H_i in Y3Ni2PdTl3 (P-6, No. 174) was studied in r²SCAN, where its binding energy of a single interstitial H atom equals 0.89 eV, its ΔV_rel(H_i) equals 1.9 Å³ and its ΔM_tot of the cell on adding one H atom equals 0.00 μB.

Within r²SCAN, H_i in Dy6Ni16Ge7 (Fm-3m, No. 225) (remark: 4f moments left out) is found to have a binding energy of a single interstitial H atom of 1.26 eV, a ΔV_rel(H_i) of -1.3 Å³ and a ΔM_tot of the cell on adding one H atom of 0.00 μB.

H_i in BaAcAl6 (Amm2, No. 38) was studied in r²SCAN, where its binding energy of a single interstitial H atom equals 0.59 eV, its ΔV_rel(H_i) equals -0.5 Å³ and its ΔM_tot of the cell on adding one H atom equals 0.00 μB.

Within r²SCAN, H_i in NdOsSi3 (I4mm, No. 107) (remark: 4f moments left out) is found to have a binding energy of a single interstitial H atom of -0.36 eV, a ΔV_rel(H_i) of 3.2 Å³ and a ΔM_tot of the cell on adding one H atom of 0.00 μB.

Within r²SCAN, H_i in HoThAl4 (P6/mmm, No. 191) (remark: 4f moments left out) is found to have a binding energy of a single interstitial H atom of 0.25 eV, a ΔV_rel(H_i) of -1.0 Å³ and a ΔM_tot of the cell on adding one H atom of 0.00 μB.

Interstitial H in LaY2Ni9 (R-3m) was studied in r²SCAN, where its binding energy of a single interstitial H atom equals 0.23 eV, its ΔV_rel(H_i) equals 3.2 Å³ and its ΔM_tot of the cell on adding one H atom equals -1 μB.

H_i in LaYNi3 (Cmc21, No. 36) was studied in r²SCAN, where its binding energy of a single interstitial H atom equals 0.47 eV, its ΔV_rel(H_i) equals 1.8 Å³ and its ΔM_tot of the cell on adding one H atom equals 0.00 μB.

Within r²SCAN, interstitial H in TiNbSi3Sb (Cmcm) is found to have a binding energy of a single interstitial H atom of -1.16 eV, a ΔV_rel(H_i) of 3.1 Å³ and a ΔM_tot of the cell on adding one H atom of 0.00 μB.

Within r²SCAN, H_i in Dy6Ni16Ga7 (Fm-3m, No. 225) (remark: 4f moments left out) is found to have a binding energy of a single interstitial H atom of 1.18 eV, a ΔV_rel(H_i) of -3.2 Å³ and a ΔM_tot of the cell on adding one H atom of -1.06 μB.

Within r²SCAN, interstitial H in YAl2Si2 (P-3m1) is found to have a binding energy of a single interstitial H atom of -0.43 eV, a ΔV_rel(H_i) of 3.4 Å³ and a ΔM_tot of the cell on adding one H atom of 0.00 μB.

H_i in B2 NiGa was studied in r²SCAN, where its binding energy of a single interstitial H atom equals -1.10 eV, its ΔV_rel(H_i) equals 4.0 Å³ and its ΔM_tot of the cell on adding one H atom equals 0.00 μB.

H_i in Sc4MgNi2Pd2 (I4/mmm, No. 139) was studied in r²SCAN, where its binding energy of a single interstitial H atom equals 1.04 eV, its ΔV_rel(H_i) equals 0.0 Å³ and its ΔM_tot of the cell on adding one H atom equals 0.79 μB.

Within GGA-PBEsol, H_i in ZrPd (P4/nmm, No. 129) is found to have a binding energy of a single interstitial H atom of 1.01 eV, a ΔV_rel(H_i) of 2.6 Å³ and a ΔM_tot of the cell on adding one H atom of 0.00 μB.

H_i in PaIr3B2 (P6/mmm, No. 191) was studied in LDA, where its binding energy of a single interstitial H atom equals -0.41 eV, its ΔV_rel(H_i) equals 2.7 Å³ and its ΔM_tot of the cell on adding one H atom equals 0.00 μB.

H_i in LuNiGa4 (Cmcm, No. 63) was studied in r²SCAN, where its binding energy of a single interstitial H atom equals -0.63 eV, its ΔV_rel(H_i) equals 3.9 Å³ and its ΔM_tot of the cell on adding one H atom equals 0.00 μB.

Within r²SCAN, H_i in Y2ScNi2 (R-3, No. 148) is found to have a binding energy of a single interstitial H atom of 0.98 eV, a ΔV_rel(H_i) of -2.3 Å³ and a ΔM_tot of the cell on adding one H atom of 0.00 μB.